{"formula": "Eu2CoRu3Si4", "sg": "C222", "xc": "SevenNet-l3i5 (machine-learned potential)", "polycrystalline shear modulus in the Voigt-Reuss-Hill approximation [GPa]": 56.43, "E_VRH [GPa]": 145.6, "maximum zone-centre phonon frequency ω_max of the modelled cell [1/cm]": 405.9, "energy of mixing ΔE_mix (reference states: EuRu2Si2 and EuCo2Si2, both in space group I4/mmm) [meV per atom]": 14.99, "isotropic Poisson ratio (VRH)": 0.290, "polycrystalline longitudinal sound velocity [km s⁻¹]": 5.032}
{"formula": "Mo4GaGeC2", "sg": "P-6m2", "case": "(11-20)-oriented surface, 7.7 Å film", "xc": "vdW-DF3-opt1", "DOS within ~0.2 eV of EF [states/eV per atom]": 0.618}
{"formula": "triclinic Ag2Mo2O7", "case": "Ag-site Hg (HgAg) (5-fold site), 1 in 8", "xc": "SCAN+rVV10", "maximum local spin moment [Bohr magnetons]": 0.232}
{"formula": "BaAs", "sg": "P-62m", "xc": "PET-OMat-S (machine-learned potential)", "C44 [GPa]": 18.30, "maximum zone-centre phonon frequency ω_max of the modelled cell [1/cm]": 225.6, "isotropic Poisson ratio (VRH)": 0.284, "polycrystalline longitudinal sound velocity [km s⁻¹]": 3.293, "polycrystalline shear wave velocity [km s⁻¹]": 1.809, "θD^el [K]": 180.1}